Calculated properties

When amorphous Ti42Si8N50 with one Ti atom replaced by Sn (arithmetic mean over sites) is calculated with r²SCAN (remark: not checked against measurements; a learned potential made the glass; some hops differ from the host atom's; other atoms move most in some hops; sites were chosen for an easy hop of the host's atom), the vacancy-assisted diffusion activation energy measured from the Ti self-diffusion value (difference of migration barriers, less the binding to the vacancy) is -1.04 eV.
We ran r²SCAN on amorphous Ti42Si8N50 with one Ti atom replaced by Cu (arithmetic mean over sites) (remark: not checked against measurements; a learned potential made the glass; other atoms move most in some hops; some hops end in hardly any well; some hops differ from the host atom's; sites were chosen for an easy hop of the host's atom) and found that its vacancy-assisted diffusion activation energy measured from the Ti self-diffusion value (difference of migration barriers, less the binding to the vacancy) is -0.74 eV.
When amorphous TiSi with one Ti atom replaced by Cu (arithmetic mean over sites) is calculated with RPBE on r²SCAN geometries (remark: not checked against measurements; a learned potential made the glass; other atoms move most in some hops; some hops differ from the host atom's; sites were chosen for an easy hop of the host's atom), the vacancy-assisted diffusion activation energy measured from the Ti self-diffusion value (difference of migration barriers, less the binding to the vacancy) is -0.61 eV.
We ran RPBE on r²SCAN geometries on Al on Ti's site in amorphous Ti42Si8N50 (mean over sites) (remark: not checked against measurements; a learned potential made the glass; other atoms move most in some hops; some hops differ from the host atom's; sites were chosen for an easy hop of the host's atom) and found that its vacancy-assisted diffusion activation energy measured from the Ti self-diffusion value (difference of migration barriers, less the binding to the vacancy) is -0.74 eV.